Simulation summary

According to PBEsol, TiMnPtAl (F-43m) (remark: doubtful: the gap is so narrow that the bands may be inverted) has a hole mass (harmonic mean over directions) of 0.292 m_e.

At the r²SCAN level, Na3LiH12Si8O24 (P1) (remark: doubtful) shows a hole mass (harmonic mean over directions) of 9.175 m_e.

According to r²SCAN, BaPb<sub>3</sub>Mg<sub>2</sub>F<sub>12</sub> (#38) has a hole mass (harmonic mean over directions) of 1.841 m_e.

According to vdW-DF-cx, BaAlSnH (P3m1) has a hole mass (harmonic mean over directions) of 0.211 m_e.

At the PBEsol level, AlVO<sub>4</sub> (#63) shows a hole mass (harmonic mean over directions) of 1.871 m_e, a shear modulus (Hill average) of 70.16 GPa, a Young's modulus (Hill average) of 174.6 GPa, a highest zone-centre vibration of the computed cell of 978.6 cm⁻¹, a Poisson's ratio (Hill average) of 0.244 and a longitudinal speed of sound in a polycrystal of 7.551 km/s.

According to mBEEF, BaN<sub>3</sub>Cl (#11) (remark: doubtful) has a hole mass (harmonic mean over directions) of 6.416 m_e.

At the rev-vdW-DF2 level, a 2D form of VNICl<sub>3</sub> (#2) (2-layer stack) (remark: doubtful) shows a hole mass (harmonic mean over directions) of 1.675 m_e.

At the r2SCAN+rVV10 level, a 2D form of Ca<sub>2</sub>CdI<sub>6</sub> (#162) (4-layer stack) shows a hole mass (harmonic mean over directions) of 3.644 m_e.

At the r²SCAN level, LaCrCl<sub>3</sub>F<sub>3</sub> (#42) (remark: doubtful) shows a hole mass (harmonic mean over directions) of 3.172 m_e.

According to SG4, a 2D form of SnTeS<sub>4</sub> (#12) (5-layer stack) has a hole mass (harmonic mean over directions) of 0.493 m_e.

According to r²SCAN, CsRbNa<sub>2</sub>Cd<sub>2</sub>O<sub>4</sub> (#5) has a hole mass (harmonic mean over directions) of 1.496 m_e.

At the MS1 level, AgIn<sub>2</sub>PSe<sub>2</sub> (#119) (remark: doubtful: the gap is so narrow that the bands may be inverted) shows a hole mass (harmonic mean over directions) of 0.111 m_e.

According to rVV10, a 2D form of ZrSnS<sub>2</sub>Se<sub>2</sub> (#31) (thickness 1 layer) (remark: doubtful: the gap is so narrow that the bands may be inverted) has a hole mass (harmonic mean over directions) of 0.392 m_e.

At the LDA level, a 2D form of Sb<sub>6</sub>S<sub>4</sub>Se<sub>2</sub>Te<sub>3</sub> (#8) (2-layer stack) (remark: doubtful: the gap is so narrow that the bands may be inverted) shows a hole mass (harmonic mean over directions) of 0.420 m_e.

According to r²SCAN, Sc<sub>2</sub>InGa<sub>2</sub>N<sub>5</sub> (#12) (remark: doubtful) has a hole mass (harmonic mean over directions) of 0.675 m_e.

At the r²SCAN level, ZrHf<sub>2</sub>SeS<sub>5</sub> (#8) shows a hole mass (harmonic mean over directions) of 0.756 m_e.

At the mBEEF level, Y2TeSe2 (C2/m) shows a hole mass (harmonic mean over directions) of 0.431 m_e.

According to HSE06, Rb<sub>4</sub>Zn<sub>2</sub>PbSn (#38) has a hole mass (harmonic mean over directions) of 1.030 m_e.

At the LDA level, Sr<sub>2</sub>TaNbN<sub>2</sub>O<sub>4</sub> (#79) shows a hole mass (harmonic mean over directions) of 0.483 m_e.

At the LAK level, LiMgH<sub>3</sub> (#148) (remark: doubtful) shows a hole mass (harmonic mean over directions) of 1.268 m_e.

According to vdW-DF2, MgZn<sub>3</sub>C<sub>4</sub>N<sub>8</sub> (#166) has a hole mass (harmonic mean over directions) of 0.784 m_e, a highest zone-centre vibration of the computed cell of 2006 cm⁻¹ and an energy of mixing from MgCN2 and ZnCN2 in the R-3m structure of -0.458 meV/atom.

At the rSCAN level, Mg<sub>2</sub>ZnCdS<sub>3</sub>Se (#38) shows a hole mass (harmonic mean over directions) of 0.530 m_e and an energy of mixing from Mg2Cd2S3Se and Mg2Zn2S3Se in the Amm2 structure of 23.35 meV/atom.

At the r2SCAN+D4 level, CsRbAuP (#40) shows a hole mass (harmonic mean over directions) of 1.432 m_e.

At the rVV10 level, a 2D form of Cu<sub>2</sub>MoSe<sub>4</sub> (#121) (3-layer stack) shows a hole mass (harmonic mean over directions) of 0.712 m_e.

According to PBEsol, Ba6PtS5 (C2/m) (remark: doubtful) has a hole mass (harmonic mean over directions) of 1.001 m_e.

According to r²SCAN, K<sub>2</sub>MgZrS<sub>4</sub> (#10) has a hole mass (harmonic mean over directions) of 0.712 m_e, a shear modulus (Hill average) of 31.30 GPa, a Young's modulus (Hill average) of 78.00 GPa, a Poisson's ratio (Hill average) of 0.246, a longitudinal speed of sound in a polycrystal of 5.665 km/s and a transverse speed of sound in a polycrystal of 3.288 km/s.

According to r2SCAN-L, BaSrSeTe (#160) has a hole mass (harmonic mean over directions) of 0.516 m_e.

According to r²SCAN, Zn<sub>2</sub>ZrF<sub>8</sub> (#12) has a hole mass (harmonic mean over directions) of 2.636 m_e.

At the LDA level, CsZnInCl<sub>6</sub> (#149) (remark: doubtful) shows a hole mass (harmonic mean over directions) of 2.965 m_e.

At the PBEsol+D3(BJ) level, MgCu<sub>2</sub>SiS<sub>2</sub>TeSe (#8) (remark: doubtful) shows a hole mass (harmonic mean over directions) of 0.435 m_e.

According to r2SCAN+D3(BJ), a 2D form of W<sub>3</sub>Mo<sub>2</sub>S<sub>5</sub>Se<sub>5</sub> (#8) (2-layer stack) has a hole mass (harmonic mean over directions) of 1.131 m_e.

At the PBEsol level, Mg<sub>3</sub>Hg<sub>2</sub>Se<sub>5</sub> (#119) shows a hole mass (harmonic mean over directions) of 0.270 m_e, a shear modulus (Hill average) of 14.55 GPa, a Young's modulus (Hill average) of 39.70 GPa, an elastic constant C11 of 74.04 GPa and an elastic constant C12 of 30.98 GPa.